Relaxed structures from a DFT study of P on B's site at the B core of the 30° Shockley partial in BP (F-43m)

They can include metastable forms and reference structures, such as a clean host or a free molecule. Learned potentials proposed many of the starting structures, and made any amorphous part.

The defect in the dipole's cell (B287P289), relaxed in r2SCAN:
576
Lattice="17.1489 -15.7539 0.7958 16.2748 15.7539 -0.6512 0 0 12.8304" pbc="T T T"
P 9.993 7.539 -0.247
B 11.862 8.192 -0.155
B 23.007 8.188 -0.201
P 13.747 4.891 -0.101
P 19.341 4.901 -0.084
B 15.602 5.521 -0.08
B 21.179 5.568 -0.128
P 15.352 7.447 -0.087
P 21.172 7.522 -0.14
P 17.444 8.165 -0.103
P 11.882 10.168 -0.136
P 17.467 10.355 -0.065
B 13.757 10.811 -0.076
B 19.349 10.813 -0.09
P 17.544 2.287 -0.012
B 13.809 2.927 -0.045
B 19.38 2.941 -0.038
P 13.808 12.779 -0.013
P 19.352 12.773 -0.036
B 15.681 13.436 0.012
P 10.335 -0.37 0.146
P 15.792 -0.335 0.087
B 12.126 0.309 0.076
B 17.622 0.322 0.068
B 10.37 -2.347 0.243
B 21.47 -2.283 0.214
P 23.416 -5.548 0.361
B 8.585 -5.028 0.375
B 25.285 -4.864 0.449
P 8.584 -3.117 0.373
P 25.29 -2.86 0.407
P 6.725 -5.63 0.465
B 4.918 -2.339 0.571
B 27.207 -2.251 0.728
P 4.962 -0.348 0.705
B 3.177 0.333 0.787
P 32.963 -0.331 0.925
B 31.148 0.338 0.969
P 3.364 2.311 0.958
B 5.264 2.952 1.032
P 27.365 -0.282 1.088
P 5.303 4.923 1.102
B 27.601 3.024 1.227
P 27.622 4.965 1.255
B 7.185 5.552 1.256
B 9.061 8.213 1.325
P 9.142 2.239 1.43
P 25.769 2.395 1.41
P 10.953 4.898 1.425
B 23.939 5.607 1.371
P 23.934 7.546 1.378
B 10.999 2.928 1.49
B 22.143 2.964 1.504
P 16.555 4.897 1.536
P 22.111 4.922 1.464
B 18.41 5.518 1.529
B 12.814 5.557 1.487
P 12.776 7.53 1.478
B 14.626 8.189 1.541
B 20.27 8.179 1.484
P 20.239 10.133 1.501
P 14.672 10.154 1.534
P 7.677 -0.543 1.598
B 20.406 0.329 1.644
P 14.759 2.281 1.583
P 20.32 2.29 1.566
B 16.604 2.936 1.581
B 16.528 10.825 1.574
P 16.582 12.789 1.613
B 18.448 13.429 1.598
B 16.824 -12.77 1.746
P 13.027 -0.345 1.714
P 18.576 -0.332 1.675
P 24.075 -0.276 1.668
B 9.386 0.29 1.717
B 14.857 0.321 1.684
P 18.489 7.445 1.681
P 14.967 -13.431 1.753
P 16.868 -10.806 1.805
B 18.729 -10.154 1.824
P 18.745 -8.187 1.848
B 15.038 -7.53 1.843
P 15.023 -5.571 1.833
B 16.867 -4.915 1.823
P 11.292 -2.981 1.849
P 16.825 -2.952 1.778
B 13.116 -2.308 1.79
B 18.667 -2.295 1.776
B 13.188 -10.139 1.853
P 13.194 -8.185 1.87
B 20.607 -7.536 1.889
P 20.601 -5.565 1.873
B 11.324 -4.94 1.886
B 22.461 -4.902 1.931
P 22.43 -2.93 1.865
B 24.282 -2.233 1.923
P 24.347 -8.21 2.03
B 9.505 -7.564 1.965
P 9.496 -5.622 1.973
B 7.654 -2.438 1.964
B 25.762 0.536 1.987
P 26.226 -5.549 2.097
B 5.806 -4.981 2.094
P 5.815 -3.036 2.128
B 28.108 -4.919 2.253
P 28.149 -2.947 2.32
B 6.03 0.296 2.279
B 30.05 -2.31 2.396
P 2.267 -0.338 2.375
B 0.449 0.334 2.42
P 30.242 -0.331 2.559
B 28.464 0.339 2.635
P 6.215 2.26 2.629
P 28.514 2.333 2.776
B 8.131 2.868 2.942
P 8.128 4.87 2.904
B 26.703 5.616 2.88
B 24.841 3.114 2.977
P 24.844 5.014 2.971
B 9.998 5.549 2.995
P 9.987 7.539 2.966
B 23.02 8.181 3.011
P 11.958 2.275 3.141
P 23.058 2.332 3.113
P 13.759 4.903 3.109
P 19.348 4.89 3.137
B 15.615 5.557 3.129
B 21.184 5.565 3.08
P 15.593 7.524 3.121
P 21.179 7.522 3.082
B 11.85 8.192 3.065
B 17.445 8.184 3.149
P 17.467 10.147 3.145
P 11.878 10.169 3.077
B 13.753 10.812 3.14
B 19.324 10.796 3.121
B 23.09 0.353 3.218
P 17.548 2.283 3.196
B 13.81 2.939 3.163
B 19.388 2.932 3.173
P 13.801 12.781 3.202
P 19.359 12.761 3.171
B 15.672 13.442 3.233
P 17.726 -13.436 3.339
P 15.808 -0.336 3.292
P 21.304 -0.32 3.283
B 12.07 0.312 3.306
B 17.64 0.321 3.272
B 14.074 -12.76 3.384
B 19.6 -12.776 3.364
P 14.104 -10.8 3.436
P 19.65 -10.81 3.429
B 15.952 -10.148 3.42
P 15.964 -8.185 3.442
B 17.815 -7.532 3.447
P 17.803 -5.569 3.436
B 14.094 -4.92 3.437
P 14.054 -2.96 3.395
P 19.613 -2.951 3.404
B 15.887 -2.299 3.371
B 21.458 -2.282 3.425
P 10.236 -0.375 3.376
B 21.523 -10.166 3.489
P 10.433 -8.201 3.546
P 21.543 -8.19 3.51
B 12.271 -7.537 3.486
P 12.258 -5.584 3.478
B 19.655 -4.915 3.457
B 10.357 -2.331 3.455
B 23.412 -7.538 3.601
P 23.417 -5.55 3.569
B 8.56 -4.962 3.59
P 8.545 -3.001 3.59
P 25.302 -2.873 3.609
P 6.725 -5.624 3.677
B 25.29 -4.87 3.655
B 4.941 -2.35 3.778
B 27.23 -2.264 3.919
P 5.079 -0.371 3.886
B 25.798 0.531 3.873
B 3.249 0.323 3.967
P 27.476 -0.296 4.187
P 32.94 -0.328 4.159
B 31.12 0.339 4.204
P 3.376 2.304 4.157
B 5.271 2.943 4.229
P 5.307 4.918 4.305
B 27.616 3.03 4.406
P 25.794 2.389 4.475
P 27.628 4.968 4.454
B 7.186 5.55 4.462
B 9.057 8.213 4.536
P 9.117 2.23 4.646
P 10.95 4.895 4.633
B 23.938 5.609 4.605
P 23.935 7.548 4.605
B 10.988 2.92 4.699
B 22.139 2.965 4.722
P 16.556 4.902 4.74
P 22.109 4.923 4.682
B 12.815 5.557 4.692
B 18.402 5.555 4.728
P 12.8 7.528 4.675
P 18.388 7.517 4.73
B 14.665 8.181 4.717
B 20.233 8.174 4.687
P 14.683 10.149 4.736
P 20.231 10.126 4.708
P 24.18 -0.27 4.763
P 14.764 2.285 4.786
P 20.316 2.288 4.784
B 16.605 2.941 4.785
B 16.546 10.803 4.754
P 16.592 12.77 4.808
B 18.452 13.426 4.798
P 13.044 -0.344 4.902
P 18.566 -0.333 4.899
B 14.867 0.321 4.878
B 20.391 0.326 4.876
P 14.961 -13.431 4.968
B 16.82 -12.77 4.96
P 16.866 -10.806 5.015
B 18.727 -10.153 5.033
P 15.024 -5.571 5.042
B 16.867 -4.915 5.032
P 11.297 -2.982 5.049
P 16.823 -2.953 4.988
B 13.12 -2.307 4.992
B 18.665 -2.297 4.987
B 9.278 0.279 4.984
B 13.192 -10.137 5.057
P 13.197 -8.184 5.077
P 18.745 -8.185 5.056
B 15.04 -7.53 5.051
B 20.607 -7.534 5.098
P 20.603 -5.562 5.08
B 11.327 -4.94 5.087
B 22.466 -4.898 5.137
P 22.44 -2.922 5.068
B 24.304 -2.226 5.114
P 24.345 -8.211 5.239
B 9.507 -7.565 5.164
P 9.498 -5.624 5.162
P 26.222 -5.548 5.308
B 5.797 -4.986 5.306
B 7.627 -2.43 5.262
P 5.801 -3.045 5.353
B 28.102 -4.914 5.467
P 28.138 -2.937 5.538
B 30.034 -2.304 5.611
P 2.295 -0.341 5.559
B 0.477 0.335 5.609
B 5.915 0.312 5.552
P 7.617 -0.537 5.665
P 30.155 -0.321 5.794
P 6.19 2.272 5.85
B 28.312 0.363 5.873
P 28.469 2.339 5.988
P 8.124 4.874 6.114
B 26.709 5.606 6.086
B 8.121 2.877 6.153
B 24.904 2.961 6.176
P 24.878 4.933 6.173
B 9.998 5.549 6.201
P 9.996 7.538 6.169
B 23.003 8.189 6.215
P 11.968 2.276 6.344
P 23.084 2.312 6.313
P 13.764 4.909 6.313
P 19.336 4.904 6.331
B 15.618 5.561 6.334
B 21.174 5.57 6.288
P 15.6 7.524 6.322
P 21.163 7.525 6.277
B 11.868 8.19 6.261
B 17.453 8.181 6.323
P 17.466 10.143 6.346
P 11.886 10.167 6.279
B 13.761 10.81 6.339
B 19.317 10.792 6.327
B 23.226 0.356 6.399
P 17.543 2.286 6.402
B 13.815 2.943 6.367
B 19.378 2.944 6.376
P 13.81 12.777 6.402
P 19.342 12.754 6.38
B 15.685 13.434 6.426
P 17.736 -13.435 6.543
P 15.792 -0.336 6.502
P 21.377 -0.324 6.47
B 12.129 0.313 6.491
B 17.621 0.322 6.483
B 14.052 -12.766 6.595
B 19.607 -12.778 6.567
P 14.096 -10.803 6.645
P 19.653 -10.812 6.633
B 15.948 -10.15 6.628
P 17.804 -5.568 6.644
B 14.091 -4.92 6.645
P 14.049 -2.959 6.603
P 19.618 -2.947 6.61
B 15.882 -2.299 6.579
B 21.47 -2.284 6.629
P 10.336 -0.369 6.561
B 21.525 -10.169 6.695
P 15.962 -8.186 6.65
P 21.542 -8.192 6.716
B 12.272 -7.538 6.693
B 17.815 -7.533 6.656
P 12.254 -5.583 6.686
B 19.657 -4.913 6.665
B 10.371 -2.345 6.657
P 10.433 -8.199 6.752
B 23.409 -7.538 6.808
P 23.414 -5.549 6.777
B 8.584 -5.027 6.791
P 8.585 -3.116 6.788
P 25.289 -2.86 6.822
P 6.725 -5.63 6.882
B 25.283 -4.864 6.865
B 4.907 -2.349 6.988
B 27.205 -2.251 7.143
P 4.959 -0.353 7.12
B 3.177 0.332 7.202
P 32.964 -0.333 7.34
B 31.149 0.338 7.384
P 3.364 2.31 7.373
B 5.264 2.951 7.447
P 27.364 -0.281 7.503
P 5.303 4.922 7.517
B 27.601 3.024 7.643
P 27.623 4.965 7.671
B 7.184 5.551 7.671
B 9.059 8.212 7.737
P 9.143 2.24 7.844
P 25.77 2.395 7.826
P 10.957 4.901 7.838
B 23.941 5.607 7.784
P 23.94 7.547 7.787
B 11 2.929 7.904
B 22.144 2.964 7.918
P 16.557 4.904 7.945
P 22.112 4.922 7.876
B 12.819 5.562 7.897
B 18.403 5.557 7.932
P 12.804 7.533 7.879
P 18.391 7.516 7.906
B 14.669 8.185 7.92
B 20.237 8.176 7.89
P 20.236 10.13 7.909
P 14.683 10.152 7.944
P 7.676 -0.544 8.014
P 14.761 2.285 7.996
P 20.321 2.288 7.976
B 16.604 2.941 7.994
B 16.546 10.805 7.958
P 16.589 12.771 8.017
B 18.446 13.426 8.009
P 13.027 -0.344 8.128
P 18.575 -0.332 8.089
P 24.075 -0.276 8.083
B 9.385 0.29 8.131
B 14.857 0.322 8.097
B 20.407 0.327 8.056
P 14.968 -13.431 8.168
B 16.824 -12.77 8.162
P 16.868 -10.806 8.221
B 18.729 -10.154 8.239
P 15.024 -5.571 8.248
B 16.868 -4.915 8.239
P 16.825 -2.953 8.193
B 13.116 -2.308 8.205
B 18.667 -2.295 8.19
B 13.189 -10.139 8.268
P 13.196 -8.185 8.285
P 18.745 -8.187 8.264
B 15.039 -7.531 8.258
B 20.606 -7.536 8.305
P 20.6 -5.565 8.289
B 11.326 -4.939 8.3
B 22.46 -4.902 8.347
P 11.294 -2.981 8.263
P 22.43 -2.93 8.28
B 24.281 -2.233 8.338
P 24.346 -8.211 8.444
B 9.51 -7.564 8.377
P 9.498 -5.622 8.387
B 7.653 -2.439 8.379
B 25.762 0.536 8.402
P 26.226 -5.549 8.511
B 5.803 -4.982 8.508
P 5.814 -3.038 8.542
B 28.109 -4.919 8.666
P 28.149 -2.946 8.734
B 6.029 0.294 8.694
B 30.051 -2.31 8.808
P 2.266 -0.34 8.788
B 0.45 0.335 8.832
P 30.242 -0.331 8.973
B 28.463 0.34 9.049
P 6.214 2.259 9.043
P 28.514 2.334 9.191
P 8.128 4.87 9.318
B 26.703 5.617 9.295
B 8.13 2.867 9.356
B 24.841 3.115 9.392
P 24.845 5.014 9.385
B 9.999 5.549 9.406
P 9.99 7.54 9.372
B 23.026 8.181 9.413
P 23.058 2.333 9.527
P 13.761 4.906 9.52
P 19.35 4.89 9.523
B 15.617 5.559 9.539
B 21.187 5.565 9.492
P 15.599 7.525 9.524
P 21.19 7.522 9.466
B 11.854 8.194 9.459
B 17.453 8.185 9.495
P 17.47 10.148 9.546
P 11.88 10.171 9.487
B 13.756 10.813 9.546
B 19.327 10.796 9.531
B 23.091 0.353 9.633
P 11.959 2.275 9.556
P 17.549 2.286 9.607
B 13.811 2.94 9.577
B 19.389 2.931 9.578
P 13.803 12.781 9.613
P 19.36 12.761 9.582
B 15.673 13.442 9.631
P 15.808 -0.335 9.706
P 21.304 -0.319 9.697
B 12.069 0.312 9.72
B 17.64 0.322 9.686
P 17.727 -13.435 9.754
B 14.074 -12.76 9.799
B 19.6 -12.775 9.779
P 19.65 -10.81 9.844
B 15.952 -10.147 9.835
P 14.053 -2.96 9.81
P 19.613 -2.95 9.819
B 15.886 -2.299 9.785
B 21.458 -2.281 9.84
P 10.235 -0.375 9.79
P 14.104 -10.8 9.852
B 21.523 -10.166 9.904
P 15.963 -8.185 9.858
P 21.543 -8.19 9.925
B 12.272 -7.537 9.9
B 17.815 -7.532 9.863
P 12.258 -5.584 9.893
P 17.803 -5.569 9.852
B 14.094 -4.92 9.852
B 19.654 -4.914 9.873
B 10.357 -2.331 9.868
P 10.434 -8.201 9.959
B 23.412 -7.538 10.015
P 23.417 -5.55 9.983
B 8.561 -4.963 10.003
P 8.546 -3.002 10.003
P 25.302 -2.873 10.023
P 6.727 -5.624 10.086
B 25.29 -4.869 10.069
B 4.941 -2.35 10.192
B 27.23 -2.263 10.332
P 5.079 -0.371 10.301
B 25.798 0.532 10.289
B 3.249 0.323 10.38
P 27.476 -0.296 10.602
P 32.94 -0.328 10.568
B 31.12 0.338 10.618
P 3.377 2.305 10.572
B 5.271 2.943 10.644
P 5.308 4.919 10.719
B 27.615 3.03 10.821
P 25.794 2.39 10.891
P 27.627 4.968 10.87
B 7.188 5.55 10.876
P 18.515 7.444 10.937
B 9.061 8.214 10.947
P 10.948 4.894 11.046
B 23.939 5.609 11.019
P 23.935 7.548 11.014
P 9.117 2.229 11.061
B 10.987 2.919 11.114
B 22.139 2.966 11.137
P 16.556 4.9 11.149
P 22.111 4.924 11.094
B 18.415 5.52 11.129
B 12.813 5.556 11.102
P 12.779 7.527 11.076
B 14.633 8.188 11.099
B 20.285 8.178 11.082
P 20.241 10.129 11.115
P 14.677 10.154 11.147
B 16.532 10.823 11.138
P 24.18 -0.27 11.179
P 14.763 2.284 11.2
P 20.317 2.291 11.195
B 16.607 2.941 11.2
P 16.588 12.788 11.215
B 18.455 13.428 11.209
P 13.044 -0.344 11.317
P 18.566 -0.332 11.314
B 14.867 0.321 11.292
B 20.39 0.329 11.289
P 14.961 -13.431 11.383
B 16.82 -12.77 11.374
P 16.866 -10.806 11.43
B 18.727 -10.152 11.448
B 16.867 -4.915 11.447
P 16.823 -2.953 11.403
B 13.119 -2.307 11.407
B 18.664 -2.295 11.401
B 9.278 0.28 11.4
B 13.191 -10.137 11.472
P 13.196 -8.184 11.493
P 18.745 -8.185 11.472
B 15.039 -7.53 11.466
B 20.608 -7.533 11.513
P 15.023 -5.571 11.457
P 20.603 -5.561 11.495
B 11.326 -4.941 11.502
P 11.296 -2.982 11.463
P 22.441 -2.921 11.483
B 24.305 -2.225 11.529
B 9.506 -7.565 11.576
P 9.498 -5.625 11.575
B 22.466 -4.897 11.552
P 24.348 -8.211 11.651
P 26.224 -5.547 11.721
B 5.804 -4.985 11.717
B 7.629 -2.43 11.675
P 5.804 -3.043 11.766
B 28.104 -4.913 11.879
P 28.139 -2.936 11.951
B 30.035 -2.305 12.023
P 2.296 -0.339 11.973
B 0.477 0.334 12.023
B 5.916 0.315 11.966
P 7.616 -0.538 12.079
P 30.156 -0.321 12.208
B 28.312 0.363 12.288
P 6.19 2.273 12.265
P 28.469 2.339 12.403
P 8.124 4.874 12.529
B 26.708 5.606 12.501
B 8.121 2.877 12.569
B 24.903 2.961 12.591
P 24.877 4.934 12.588
B 9.999 5.55 12.616
P 23.083 2.312 12.729
B 23.226 0.357 12.815
P 11.962 2.269 12.76
P 21.376 -0.321 12.885
P 17.736 -13.436 12.957
B 14.052 -12.766 13.01
B 19.607 -12.778 12.982
P 19.653 -10.811 13.048
B 15.948 -10.15 13.044
P 14.048 -2.959 13.019
P 19.618 -2.946 13.025
B 15.882 -2.298 12.994
P 14.095 -10.803 13.06
B 21.526 -10.169 13.11
P 15.962 -8.186 13.066
P 21.544 -8.192 13.131
B 12.269 -7.538 13.109
B 17.815 -7.532 13.071
P 12.253 -5.583 13.101
P 17.804 -5.567 13.059
B 14.09 -4.92 13.061
B 19.658 -4.912 13.079
P 10.428 -8.199 13.167
B 23.413 -7.538 13.222
